Computed values

According to r²SCAN, Hg2Sb3I (C2/c, no. 15) has an electronic permittivity of 14.25.

At the r²SCAN level, TiB2O5 (Amm2, no. 38) shows an electronic permittivity of 3.27.

At the r²SCAN level, CsMgTaO4 (Pna2_1, no. 33) shows an electronic permittivity of 2.61, a lowest optical vibration at Γ of -11 cm⁻¹ and a highest vibration at Γ, with the longitudinal shift of 955 cm⁻¹.

At the r²SCAN level, Sr10Al2ClF25 (Fd-3m, no. 227) shows an electronic permittivity of 2.25, a lowest optical vibration at Γ of 77 cm⁻¹, a highest vibration at Γ, with the longitudinal shift of 695 cm⁻¹ and a mean frequency of the polar vibrations of 154 cm⁻¹.